[r2SCAN+D3(BJ)] Sb2SnTeSe4 [P1, No. 1] (remark: doubtful): orientationally averaged effective hole mass (harmonic average) = 0.632 m0